Computed values

Ge1 La1 Ru1 Si1 (P2₁/m) by HSE06 (remark: without LO-TO splitting) -> highest optical phonon frequency at Γ 410 cm-1
Mn1 P2 Pd1 Zr4 (Pm) by PET-OMat-S (machine-learned potential) (remark: without LO-TO splitting) -> highest optical phonon frequency at Γ 348 cm-1
Pd6AuCu2Sn3 (Pmmm), -1.5% biaxial strain in the (010) plane by SevenNet-0 (machine-learned potential) (remark: without LO-TO splitting) -> highest optical phonon frequency at Γ 170 cm-1
B4 N1 P2 Sb1 (Pmm2) by PET-MAD-S 1.6 (machine-learned potential) (remark: without LO-TO splitting) -> highest optical phonon frequency at Γ 890 cm-1
Na3SbF6 (R3) by SevenNet-l3i5 (machine-learned potential) (remark: without LO-TO splitting) -> highest optical phonon frequency at Γ 386 cm-1
Ga2 In6 N1 (Fm3̄m) by PBEsol (remark: without LO-TO splitting) -> highest optical phonon frequency at Γ 212 cm-1
ordered InP₀.₅As₀.₅ (Pm) by GFN1-xTB (tight binding) (remark: without LO-TO splitting) -> highest optical phonon frequency at Γ 335 cm-1
Fe1 Pd2 Zr1 (I4/mmm) by SevenNet-l3i5 (machine-learned potential) (remark: without LO-TO splitting) -> highest optical phonon frequency at Γ 222 cm-1
Co3 Si1 Ti2 (P3̄m1) by PET-OMat-S (machine-learned potential) (remark: without LO-TO splitting) -> highest optical phonon frequency at Γ 288 cm-1
Ca1 Co4 Ge4 La1 (P4/mmm) by PET-OMat-S (machine-learned potential) (remark: without LO-TO splitting) -> highest optical phonon frequency at Γ 283 cm-1
TaPd2In (P4/mmm) by HSE06 (remark: without LO-TO splitting) -> highest optical phonon frequency at Γ 182 cm-1
Ti3GaN2 (P63/mmc) by MACE-MPA-0 (machine-learned potential) (remark: without LO-TO splitting) -> highest optical phonon frequency at Γ 543 cm-1
Co2 Ni9 Pt1 (P4/mmm) by MACE-MPA-0 (machine-learned potential) (remark: without LO-TO splitting) -> highest optical phonon frequency at Γ 257 cm-1
FeCo3Si2 (C2/m) by MACE-MPA-0 (machine-learned potential) (remark: doubtful; without LO-TO splitting) -> highest optical phonon frequency at Γ 329 cm-1
C1 N3 Si4 (Cmmm) by PET-MAD-S 1.6 (machine-learned potential) (remark: without LO-TO splitting) -> highest optical phonon frequency at Γ 642 cm-1
Cr7 Si1 (Pm3̄) by HSE06 (remark: without LO-TO splitting) -> highest optical phonon frequency at Γ 413 cm-1
K2TeI6 (R-3) by rVV10 (remark: without LO-TO splitting) -> highest optical phonon frequency at Γ 146 cm-1
Br1 I1 N2 Zr2 (Pmm2) by r²SCAN+D3(BJ) (remark: without LO-TO splitting) -> highest optical phonon frequency at Γ 648 cm-1
C6 Cs1 Cu3 K2 (C2/m) by MACE-MPA-0 (machine-learned potential) (remark: without LO-TO splitting) -> highest optical phonon frequency at Γ 1896 cm-1
Hg4SeSTe2 (I-4) by Stillinger-Weber (force field) (remark: without LO-TO splitting) -> highest optical phonon frequency at Γ 326 cm-1
C1 S1 V2 (P6₃/mmc) by HSE06 (remark: without LO-TO splitting) -> highest optical phonon frequency at Γ 705 cm-1
Cs1 K1 P2 Zn2 (P3̄m1) by r²SCAN (remark: without LO-TO splitting) -> highest optical phonon frequency at Γ 322 cm-1
Zr2Ni4GaSb (P-3m1) by PBEsol (remark: without LO-TO splitting) -> highest optical phonon frequency at Γ 249 cm-1
K1 Rb1 S1 Zn1 (F4̄3m) by r²SCAN (remark: without LO-TO splitting) -> highest optical phonon frequency at Γ 125 cm-1
CaLi4P2 (Cmmm) by PET-MAD-S 1.6 (machine-learned potential) (remark: without LO-TO splitting) -> highest optical phonon frequency at Γ 411 cm-1
B1 Ga1 N2 (R3m) by PBEsol (remark: without LO-TO splitting) -> highest optical phonon frequency at Γ 1067 cm-1
Pt2Al3 (P-3m1), -1.2% uniaxial strain along [0001] by MEAM (force field) (remark: without LO-TO splitting) -> highest optical phonon frequency at Γ 482 cm-1
Se2 V5 (I4/mmm) by r²SCAN+D3(BJ) (remark: without LO-TO splitting) -> highest optical phonon frequency at Γ 331 cm-1
N1 Nb1 Ta1 (Cm) by PET-OMAD-S (machine-learned potential) (remark: without LO-TO splitting) -> highest optical phonon frequency at Γ 595 cm-1
C3 S8 (P1̄), at a pressure of 1.5 GPa by rVV10 (remark: without LO-TO splitting) -> highest optical phonon frequency at Γ 1398 cm-1
Mo1 S3 Se1 W1, nanosheet by PBEsol (remark: without LO-TO splitting) -> highest optical phonon frequency at Γ 444 cm-1
C2 Fe1 Li1 O6 (R3̄) by PBEsol (remark: not the ground state; without LO-TO splitting) -> highest optical phonon frequency at Γ 1383 cm-1